Calculated properties

When a 2D slab of ScSbSeTe2 is calculated with r2SCAN+rVV10 (remark: doubtful), the electron affinity is 4.78 eV.

We ran HSE on a 2D slab of LaLuGeI2 (remark: doubtful) and found that its electron affinity is 4.12 eV.

We ran HSE06@PBE on a 2D slab of WS2 (tungsten(IV) sulfide) (two layers, turned 180°, S over W) and found that its electron affinity is 3.59 eV.

We ran HSE on a 2D slab of InSe (indium(II) selenide) (two layers, parallel, Se over a hollow) and found that its electron affinity is 4.27 eV.